Simulation summary

With PBE+D3(BJ), we obtain for the (001) surface of S (space group Cmmm) (12.9 Å film) a specific surface energy of 0.37 J m⁻².

Calculations on Mn2YGeC (100) (space group No. 63) (film thickness 5.6 Å) with PBEsol yield a mean NN distance of 2.054 Å, a film thickness t from the outermost nuclear positions of 3.815 Å and a smallest interatomic separation of 1.779 Å.

With PBEsol, we obtain for the neutral aluminum vacancy (next to 2 As and 2 P) in Al5PSbAs3 (space group No. 1) (30-atom cell, chemical potentials of the pure elements) a formation energy E_f of 4.03 eV.

Calculations on zinc incorporated on the gallium sublattice (site 1 of 4) in Ga2InP3 (space group No. 8) (8.33% Zn doping) with PBEsol yield a cell length a of 14.61 Å, a unit cell dimension b of 3.914 Å, a unit-cell parameter c of 9.447 Å, a ⟨d⟩ from the doped site to its 4 NNs of 2.357 Å and a ΔV/V (per-atom volumes) of -0.370 %.